magnesium vanadium oxide (Mg4VO5) (I4/m, #87)
functional: r²SCAN+U
volume: 9.5 Å³ per atom